Density: calculated and measured

SrZnSi (P63/mmc): measured: 4.13 g/cm³ (Ni2In type, direct density measurement) | calculated: GGA-PBE 4.15 g/cm³; r2SCAN+rVV10 4.26 g/cm³; HSE 4.16 g/cm³; r²SCAN 4.21 g/cm³; GGA-PBEsol 4.338 g/cm³
Ce3CuGeS7 (P63): measured: 4.909 g/cm³ (hexagonal, X-ray density from lattice parameters) | calculated: r²SCAN 4.83 g/cm³
Ba2YCu4O8 (Cmmm): measured: 6.1 g/cm³ | calculated: GGA-PBE 5.964 g/cm³; r²SCAN 6.15 g/cm³
Cs2SeO4 (Pnma): measured: 4.4528 g/cm³ (293 K) | calculated: HSE 4.3 g/cm³; r²SCAN 4.44 g/cm³
ABW-type LiZnPO4·H2O: measured: 2.86 g/cm³ (zeolite ABW type, powder, 298 K, calculated from X-ray cell, X-ray Rietveld refinement) | calculated: r2SCAN+rVV10 2.97 g/cm³; r²SCAN 2.88 g/cm³
NaOH (Cmcm): measured: 2.03 g/cm³ | calculated: r²SCAN 2.32 g/cm³; r2SCAN+rVV10 2.39 g/cm³
Gd4Si2O7S3 (I41/amd): measured: 6.21 g/cm³ (calculated from X-ray cell) | calculated: r²SCAN 6.19 g/cm³
CaFeF5 (P21/c): measured: 3.22 g/cm³ | calculated: r²SCAN 3.2 g/cm³; r2SCAN+U 3.19 g/cm³
Be4TeO7 (F-43m): measured: 4.2 g/cm³ (cubic, powder, measured density) | calculated: HSE 4.23 g/cm³; GGA-PBE 4.075 g/cm³; r²SCAN 4.2 g/cm³; GGA-PBEsol 4.163 g/cm³
SiO2 (P3121): measured: 2.65 g/cm³ (β-quartz (low-temperature, trigonal), 298 K); 2.6 g/cm³ (α-quartz, single crystal) | calculated: DFT-LDA 2.699 g/cm³; r2SCAN+rVV10 2.71 g/cm³
CsPbPSe4 (Pnma): measured: 5.226 g/cm³ (orthorhombic, calculated from X-ray cell) | calculated: r2SCAN+rVV10 5.24 g/cm³
Pb(OH)Cl (Pnma): measured: 6.24 g/cm³ (laurionite, artificial crystals); 6.14 g/cm³ (laurionite, calculated from X-ray cell); 6.2 g/cm³ (laurionite) | calculated: r2SCANh 6.14 g/cm³; rev-vdW-DF2 6.202 g/cm³; r²SCAN 6.12 g/cm³; r2SCAN+rVV10 6.3 g/cm³